Simulation summary

Sc4GeS2 in I4/mmm, (001) slab; r²SCAN; surface formation energy: 0.75 J/m²